- rhombohedral Ir2PdSn4 in #166, (10-11) surface, 7.2 Å thick: r2SCAN+D3(BJ)-ATM work function 4.44 eV
- hexagonal TaCo in #194, (10-10) surface, 4.3 Å thick: PBEsol+SOC work function 4.42 eV
- monoclinic CaAgGe2 in #11, (010) surface, 4.2 Å thick: r²SCAN work function 4.11 eV
- lithium (Li), slab cut parallel to the (0001) plane, ~15 Å thick, outermost Li replaced by Mn: AM05 work function 3.42 eV
- hexagonal Ta2CoAl3 in #194, (10-10) surface, 8.8 Å thick: r²SCAN work function 4.07 eV
- tetragonal Ta5Rh4Pd in #123, (101) surface, 8.4 Å thick: GGA-PBEsol work function 4.22 eV
- cubic Zr4CuSe4S4 in #216, (001) surface, 15.6 Å thick: GGA-PBEsol work function 4.75 eV
- Pd5CuIn4 in P4/mmm, (110) surface, 6.8 Å film: HSE work function 4.54 eV